Calculated properties

According to HSE06, monoclinic GaCsSe2 (C2/c) has a calculated energy band gap of 3.51 eV.
According to r2SCAN+rVV10, anti-K2NiF4-type Ca4Sb2O has a crystal density of 3.95 g cm⁻³ and a cohesion energy of 4.35 eV atom⁻¹.